Calculated properties

## SrRu<sub>2</sub>As<sub>2</sub> (I4/mmm)
DFT (r2SCAN) results
mass per unit volume: 7.34 g cm⁻³
cohesive energy of the solid: 4.79 eV/atom
DOS at E<sub>F</sub>: 0.325 per eV per atom